Computed values

compound	case	functional	remark	result
Mo (bcc) sigma-5 (310)[001] symmetric tilt boundary containing As	solute coverage of one atom per 0.78 nm²	DFT-r2SCAN	this method missed its lab check	ΔE$_{seg}$ for the most stable segregation site, bulk Mo substitutional reference (negative = attractive) -1.01 eV
Pd at the coincidence interface of Mo(110) with O-terminated α-quartz SiO2(0001)	substituting on the most compressed Mo site, one solute atom per 1.19 nm², matched at 17:6 surface cells, rotated by 4.7°, SiO2 strained by -0.9% and -4.3%	DFT-r2SCAN	not checked against measurements; an idealized interface, with no sites tried inside the SiO2; the partner has distorted	impurity segregation energy with respect to the substitutional position in bulk Mo (negative = attractive) -0.71 eV
In at the coincidence interface of Mo(110) with Ru(0001)	substituting for Mo 1.2 Å from the interface plane, one solute atom per 1.05 nm², matched at 15:16 surface cells, rotated by 24.7°, Ru strained by 3% and 0.9%	DFT-r2SCAN	not checked against measurements; an idealized interface, with no sites tried inside the Ru	impurity segregation energy with respect to the substitutional position in bulk Mo (negative = attractive) -0.46 eV
Nb segregant at the N-terminated Mo(110)/WC-type TaN(0001) coincidence interface	1.05 nm² of interface per solute atom, surface cell ratio 15:14, relative rotation 0.4°, residual TaN strain 1.4% / -0.7%	RPBE	not checked against measurements; an idealized interface, with no sites tried inside the TaN	ΔE$_{seg}$ for the most stable segregation site, bulk Mo substitutional reference (negative = attractive) -0.59 eV